Simulation summary

| Formula | Method | Remark | Result |
|---|---|---|---|
| amorphous indium tungsten oxide (In:W = 14:1 in atomic ratio) with interstitial hydrogen | HISS | a learned potential made the glass; not checked against measurements; leaves out levels buried in the valence band; some of its traps are shallow in r2SCAN, and may ionise in a larger cell | site-to-site standard deviation of the filled KS defect state, q = -1, hydroxyl plus two trapped electrons 0.47 eV |
| oxygen vacancy in amorphous mixed In–Sn oxide, metal ratio In:Sn = 1:1 | HSE06 | a learned potential made the glass; probably too shallow; leaves out levels buried in the valence band; some of its traps are shallow in r2SCAN, and may ionise in a larger cell | standard deviation among sites of the filled Kohn-Sham defect level, charge state 0 0.30 eV |
| an O vacancy holding one H in amorphous Ga-Zn oxide (Ga:Zn = 5:1) | HSE06 | a learned potential made the glass; not checked against measurements; leaves out levels buried in the valence band | standard deviation among sites of the filled Kohn-Sham defect level, charge state -1 0.24 eV |
| O vacancy in amorphous In2O3 (in cells of 150 atoms) | HISS | a learned potential made the glass; leaves out levels buried in the valence band; some of its traps are shallow in r2SCAN, and may ionise in a larger cell | standard deviation among sites of the filled Kohn-Sham defect level, charge state 0 0.44 eV |